Calculated properties

At the HSE06 hybrid DFT level, Rb₆MgBr₈ (Fm3̄m, No. 225) shows a calculated Eg of 5.10 eV.
According to r2SCAN meta-GGA, NdNiC (P42/mmc) has a cell volume per atom of 16.5 Å³/atom.
According to r2SCAN meta-GGA, Sr₃CaTi₄O₁₂ (Pm, No. 6) has a calculated density of 4.83 g/cm^3, an energy above the lowest-energy combination of other phases of 10 meV/atom and an atomization energy per atom of 6.45 eV per atom.
Measurements on Co2Al9 (P21/c) find a density of 3.572 g/cm³ (X-ray) and a cohesive energy of 3.88 eV per atom (derived from measured elemental cohesive energies and formation heat). According to r2SCAN meta-GGA, Co2Al9 (P21/c) has a calculated density of 3.71 g/cm^3, an energy above the lowest-energy combination of other phases of -17 meV/atom, an atomization energy per atom of 4.08 eV per atom and a density of states at the Fermi energy of 0.23 per eV per atom.
At the AMSET (on r2SCAN's bands) level, Sb₄SiS₈ (F4̄3m, No. 216) shows an electron drift mobility in the PV cell of 56.2 cm² V⁻¹ s⁻¹ and a hole mobility in the cell of 19.1 cm² V⁻¹ s⁻¹.
At the r2SCAN meta-GGA level, Pr₂Fe₂Si₂C (C2/m, No. 12) shows a calculated density of 6.23 g/cm^3, an energy above the lowest-energy combination of other phases of -27 meV/atom and a density of states at the Fermi energy of 0.28 per eV per atom.
According to PBEsol+DMFT at 600 K, paramagnetic, Fe₂O(PO₄) (C2/c, No. 15) (remark: probably too wide) has a DMFT band gap in the paramagnetic phase of 4.1 eV.
According to r2SCAN meta-GGA, CrMnSi₂ (P2₁, No. 4) has a cell volume per atom of 11.9 Å³/atom.
At the r2SCAN meta-GGA level, the (10-11) surface of TiSe (P-6m2) shows a surface energy per unit area of 1.25 J m-2.
According to r2SCAN meta-GGA, Mg2TeSe (R3m) has a magnetization M of 0.00 μB per atom.
At the r2SCAN meta-GGA level, Lu₂Co₃Ru (P6₃/mmc, No. 194) shows a bulk elastic modulus of 141 GPa.
At the r2SCAN meta-GGA level, a (101̄0)-oriented surface of ScCuSi (P6̄2m, No. 189) shows a surface energy per unit area of 1.90 J m-2.
At the r2SCAN meta-GGA level, TiFe14Ga (Cmmm) shows a shear modulus G of 74 GPa and a Young's modulus E of 193 GPa.
At the DD-r2SCANH with spin-orbit coupling level, Ba₂InSbS₅ (Pnma, No. 62) shows a calculated Eg of 3.26 eV.
At the r2SCAN meta-GGA level, a (130)-oriented surface of post-perovskite CaIrO₃ shows a surface energy per unit area of 1.37 J m-2.
According to r2SCAN meta-GGA, Y₃PbC (Pm3̄m, No. 221) has a calculated Eg of 0.00 eV.